Computed values

Q: What does r2SCAN+rVV10 give for La4P2TeSe in P2/m?
A: The barycentre of the filled part of the Te 5s band referenced to the Fermi energy is -11.92 eV, the number of 5p electrons per tellurium atom in filled states is 4.4, the barycentre of the filled part of the Te 5p band referenced to the Fermi energy is -3.64 eV, the number of 4p electrons per selenium atom in filled states is 4.6 and the barycentre of the filled part of the Se 4p band referenced to the Fermi energy is -3.90 eV.

Task: estimate the DFT-r2SCAN result for Y2ScInC in P4/mmm.
Answer: barycentre of the filled part of the In 5p band referenced to the Fermi energy -1.27 eV, number of 2p electrons per carbon atom in filled states 3.4 and barycentre of the filled part of the C 2p band referenced to the Fermi energy -2.09 eV

Q: What does r2SCAN+rVV10 give for Ba2InBi2 in Cmc21?
A: The barycentre of the filled part of the Bi 6s band referenced to the Fermi energy is -10.81 eV, the number of 6p electrons per bismuth atom in filled states is 4.3 and the barycentre of the filled part of the Bi 6p band referenced to the Fermi energy is -2.16 eV.

Q: What does DFT-r2SCAN give for AgInGaBi in F-43m?
A: The barycentre of the filled part of the Bi 6p band referenced to the Fermi energy is -3.28 eV.

Task: estimate the r2SCAN+rVV10 result for La3Bi2Te in Immm.
Answer: barycentre of the filled part of the Bi 6p band referenced to the Fermi energy -2.33 eV, number of 5s electrons per tellurium atom in filled states 1.6, barycentre of the filled part of the Te 5s band referenced to the Fermi energy -12.09 eV, number of 5p electrons per tellurium atom in filled states 4.4 and barycentre of the filled part of the Te 5p band referenced to the Fermi energy -3.86 eV

Task: estimate the r2SCAN+rVV10 result for PtIn6Bi2 in P-62m.
Answer: barycentre of the filled part of the Bi 6s band referenced to the Fermi energy -10.79 eV, number of 6p electrons per bismuth atom in filled states 3.1 and barycentre of the filled part of the Bi 6p band referenced to the Fermi energy -3.03 eV

Task: estimate the r2SCAN+rVV10 result for ScSnTe3 in P21/m.
Answer: barycentre of the filled part of the Te 5s band referenced to the Fermi energy -10.83 eV, number of 5p electrons per tellurium atom in filled states 4.4 and barycentre of the filled part of the Te 5p band referenced to the Fermi energy -2.22 eV

Task: estimate the r2SCAN+rVV10 result for Y6Bi2AsTe3 in C2/m.
Answer: barycentre of the filled part of the As 4s band referenced to the Fermi energy -11.49 eV, number of 4p electrons per arsenic atom in filled states 3.9, barycentre of the filled part of the As 4p band referenced to the Fermi energy -3.46 eV, number of 5s electrons per tellurium atom in filled states 1.6, barycentre of the filled part of the Te 5s band referenced to the Fermi energy -12.63 eV and number of 5p electrons per tellurium atom in filled states 4.6

Q: What does r2SCAN+rVV10 give for UBi in R-3m?
A: The barycentre of the filled part of the Bi 6p band referenced to the Fermi energy is -2.42 eV.

Q: What does r2SCAN+rVV10 give for Ag2BiTe3 in Cmcm?
A: The barycentre of the filled part of the Te 5s band referenced to the Fermi energy is -11.11 eV, the number of 5p electrons per tellurium atom in filled states is 4.5 and the barycentre of the filled part of the Te 5p band referenced to the Fermi energy is -2.70 eV.

Q: What does DFT-r2SCAN give for Cu3AsSe4 in I-42m?
A: The barycentre of the filled part of the Se 4p band referenced to the Fermi energy is -3.90 eV.

Q: What does r2SCAN+rVV10 give for CuSn3As4 in Pmn21?
A: The barycentre of the filled part of the As 4s band referenced to the Fermi energy is -11.77 eV, the number of 4p electrons per arsenic atom in filled states is 3.7 and the barycentre of the filled part of the As 4p band referenced to the Fermi energy is -3.98 eV.

Q: What does r2SCAN+rVV10 give for AuGe2S2 in C2/m?
A: The barycentre of the filled part of the S 3p band referenced to the Fermi energy is -3.41 eV.

Q: What does r2SCAN+rVV10 give for K2MnU2Se6 in C2/m?
A: The barycentre of the filled part of the U 5f band referenced to the Fermi energy is -1.06 eV, the number of 4p electrons per selenium atom in filled states is 4.6 and the barycentre of the filled part of the Se 4p band referenced to the Fermi energy is -2.88 eV.

Task: estimate the r2SCAN+rVV10 result for Y4SbAsTe2 in P2/m.
Answer: barycentre of the filled part of the Te 5p band referenced to the Fermi energy -4.24 eV

Task: estimate the DFT-r2SCAN result for Ag2InS3 in Cc.
Answer: barycentre of the filled part of the S 3p band referenced to the Fermi energy -2.84 eV